Simulation summary

| formula | symmetry | system | theory | result | measured |
|---|---|---|---|---|---|
| Rb4KBa | P4/mmm | - | r2SCAN, from the Fermi surface | average plasma frequency ω$_{p}$ 2.79 eV | - |
| WC-type WN | - | spin polarization neglected | r²SCAN | density 16.13 g cm⁻³; cohesive energy (E$_{coh}$) 6.53 eV/atom; density of states at the Fermi level 0.492 per eV per atom | WN (hexagonal, P-6m2): density 15940 kg/m³ |
| GaCsOF$_{2}$ | Pbcm, #57 | (100) surface plane | r²SCAN | surface energy 0.2 J/m2 | - |
| YTe3Se | P4/nmm | - | vdW-DF3-opt2 | calculated band gap E$_{g}$ 0.0 eV | - |